crystal	symmetry	system	method	result
intermetallic Co3PtPd2	-	slab model of the (100) surface, thickness ≈ 11 Å, indices referred to the ordered cell	HSE06	theoretical energy band gap 0.00 eV
ordered ZrIn0.5Al0.5(100) slab	I-4m2, No. 119	4.1 Å thin film	PET-OMat-S (machine-learned potential)	E_surf 1.41 J/m^2